First-principles data

Within DFT-r2SCAN, SrMg<sub>2</sub>Zn<sub>2</sub>Ge<sub>2</sub> [R-3m, #166] is found to have a density of electronic states g(E) within roughly 0.4 eV on either side of the Fermi level of 0.199 states/eV per atom.
A neutral In vacancy in Cs2NaInH6 [Fm-3m] (40-atom cell) was studied in DFT-r2SCAN (remark: doubtful), where its net spin magnetization integrated over the cell equals 1 μB.
Within DFT-PBEsol, the (010) surface of La3Mn2N5 [Immm] (3.7 Å film) (remark: not the ground state) is found to have a density of electronic states g(E) within roughly 0.2 eV on either side of the Fermi level of 0.420 states/eV per atom, a spin polarization near E<sub>F</sub> of 49.37 % and a largest on-site spin moment of 2.050 μB.
the CdZrF<sub>6</sub>(001) surface [Fm-3m, #225] (16.9-Å-thick slab) was studied in DFT-HSE06, where its VBM depth below vacuum equals 11.32 eV.
A V<sub>N</sub> (q = 0) center (site 9 of 9) in BiN<sub>9</sub> [P-1, #2] (supercell of 40 atoms) was studied in r2SCAN+D3(BJ), where its net spin magnetization integrated over the cell equals 1 μB and its largest on-site spin moment equals 0.179 μB.
Mg substituting for Ag in AgInSe2 [R-3m] (1 in 7) was studied in DFT-r2SCAN, where its substitutional energy equals -2.35 eV.
Within DFT-r2SCAN, the (101) surface of CdTe [P42/mnm] (11.9 Å film) is found to have a specific surface energy of 0.26 J/m2.
the Nb<sub>5</sub>Ru<sub>6</sub>Pd(001) surface [Immm, #71] (6.4-Å-thick slab) was studied in DFT (LDA) (remark: doubtful: it includes the strain energy of another functional's geometry), where its specific surface energy equals 3.07 J/m2.
A Ta<sub>Co</sub> (q = 0) center (next to 8 Co, 1 Nb and 3 Ta) in Ta<sub>3</sub>NbCo<sub>12</sub> [P-6m2, #187] (supercell of 48 atoms) was studied in OFR2, where its density of electronic states g(E) within roughly 0.4 eV on either side of the Fermi level equals 0.942 states/eV per atom.
Within DFT-PBEsol, a V<sub>O</sub> (q = 0) center (4-fold site) in Cs<sub>2</sub>U<sub>2</sub>O<sub>7</sub> [C2/m, #12] (supercell of 33 atoms) is found to have a theoretical largest energy gap near the Fermi level of 1.663 eV and a theoretical energy separation between the highest filled and lowest empty states of 0.000 eV.
Within vdW-DF3-opt1, the Rb<sub>2</sub>PdF<sub>3</sub>Br(110) surface [Amm2, #38] (9.0-Å-thick slab) (remark: doubtful: it includes the strain energy of another functional's geometry) is found to have a specific surface energy of 0.35 J/m2.
A V<sub>Sn</sub> (q = 0) center (site 2 of 2) in TiSnS<sub>4</sub> [P3m1, #156] (supercell of 36 atoms) was studied in vdW-DF-cx (remark: doubtful: the moment doesn't fit the electron count, so bands are partly filled on this k-mesh), where its theoretical energy separation between the highest filled and lowest empty states equals 0.000 eV.
Within DFT-r2SCAN, a (110)-oriented slab of Ti<sub>2</sub>VSn (approximately 12 Å thick, indexed in the ordered unit cell, with Pb on the outermost Sn sites) (remark: doubtful: the cells may be in different spin or electronic states, so their differences needn't come from the stated change) is found to have an electron work function of 4.19 eV.
Within DFT-r2SCAN, the Zr<sub>2</sub>Co<sub>2</sub>Cu(101) surface [P4/mbm, #127] (12.2-Å-thick slab) is found to have an electron work function of 3.47 eV.
A Bi<sub>Si</sub> center (site 2 of 2) in CaZrIr<sub>4</sub>Si<sub>4</sub> [P4/mmm, #123] (1 out of 16) was studied in PET-MAD-S 1.6 (machine-learned potential), where its substitutional energy equals 2.89 eV.
Within DFT-HSE06, Ti<sub>3</sub>Ni<sub>2</sub> [P4/mmm, #123] (remark: doubtful: it includes the strain energy of another functional's geometry) is found to have an E<sub>f</sub> of -0.22 eV atom⁻¹.
A V<sub>Hf</sub> (q = 0) center in Sc<sub>2</sub>HfSiO<sub>7</sub> [Cm, #8] (vs. pure elements, 44 atoms/cell) was studied in DFT-r2SCAN, where its E<sub>f</sub> equals 17.13 eV.
Sc<sub>3</sub>Rh<sub>2</sub>Ag [P4/mmm, #123] was studied in vdW-DF3-opt2, where its density of electronic states g(E) within roughly 0.4 eV on either side of the Fermi level equals 0.650 states/eV per atom.
A Mn<sub>Ni</sub> center in NiBi [Cmcm, #63] (1 out of 12) was studied in DFT-r2SCAN, where its a equals 3.759 Å, its length of lattice vector b equals 10.04 Å, its lattice parameter c equals 4.044 Å, its average distance from the impurity site to the 9 nearest atoms equals 2.833 Å and its volume change per atom equals 2.143 %.
Within PBEsol+DMFT, Rh<sub>3</sub>Ni<sub>2</sub> [I4/mmm, #139] is found to have a maximum long-time d-shell magnetic moment in the paramagnetic phase of 0.211 μB and a maximum equal-time d-shell moment of 1.304 μB.
Within DFT-r2SCAN, a V<sub>F</sub> (q = 0) center (5-fold site) in Rb<sub>2</sub>CuF<sub>5</sub> [P4/mmm, #123] (supercell of 32 atoms) is found to have a mean outward relaxation of the nearest neighbours around the defect of 0.121 Å and a displacement d<sub>max</sub> of the most displaced host atom of 0.264 Å.
Within PBEsol+D3, the Al<sub>2</sub>BP<sub>2</sub>As(100) surface [I-4m2, #119] (7.3-Å-thick slab) is found to have a VBM depth below vacuum of 4.86 eV.
Within SevenNet-l3i5+D3(BJ) (machine-learned potential), TaRhCuGa [F-43m, #216] (remark: doubtful: the cell is unstable against strain in DFT) is found to have an elastic stiffness coefficient c<sub>11</sub> of 204.2 GPa, an elastic stiffness coefficient c<sub>12</sub> of 232.5 GPa and an elastic stiffness coefficient c<sub>44</sub> of 64.21 GPa.
Within DFT-r2SCAN, MgSc<sub>3</sub>S [Pm-3m, #221] is found to have a density of electronic states g(E) within roughly 0.4 eV on either side of the Fermi level of 0.744 states/eV per atom.